DFT results

Compound	System	Method	Remark	Result
near-interface oxygen vacancy in a-SiO2/a-InGaZnO4, structural model 2	5.4 Å into the amorphous SiO2 from interface 1, total charge 0, reaction: Si-Si + H2 → Si-H + H-Si	HISS	one path at one site in one model; may include a change elsewhere in the stack; not checked against measurements	initial-state energy relative to the isolated neutral site and gas-phase H2 0.32 eV; ΔE_TS vs. neutral site + H2(g) 2.71 eV; final-state energy on the reaction path, measured from the unreacted neutral site and isolated H2 -0.21 eV
an O vacancy near the interface of orthorhombic HfO2(100) on amorphous SiO2	0.7 Å into the orthorhombic HfO2 from interface 1, total charge 0, reaction: among the atoms of the O vacancy + H2, a step that breaks O-Si and forms Hf-O and Hf-H	HISS	one path at one site in one model; the start was held apart, and is no minimum; not checked against measurements	initial-state energy relative to the isolated neutral site and gas-phase H2 -0.21 eV